Calculated properties

HSE06 predicts that V_N near the SiO2/GaN interface on the polar faces of GaN (1.3 Å into the GaN from interface 1, the Ga face, (0001), of GaN against SiO2, at a site bonded to 4 Ga) (remark: one site in one model; a metastable level; the defect moves or rebonds away from this site; includes a wider rearrangement of the stack; a lower state of another sort isn't counted; not converged with the cell's size; this method missed its lab check) has a (+3/+2) charge transition level above the VBM of GaN of 2.05 eV, a (+3/+2) charge transition level below the CBM of GaN of 1.16 eV, a +3/+2 trap level above the valence band edge of amorphous SiO2 of 3.08 eV and an E_CBM(a-SiO2) − ε(+3/+2) of 4.39 eV.
TASK predicts that a near-interface O interstitial at Al2O3 on GaN(0001) (2.2 Å into the GaN from interface 1, the Ga face, (0001), of GaN against Al2O3, bonded to 4 Ga at charge +2, bonded to 3 Ga at charge -2) (remark: one site in one model; a metastable level in HSE06; not converged with the cell's size; the same calculation in HSE06 missed its lab check) has a (-1/-2) charge transition level above the VBM of GaN of 1.43 eV.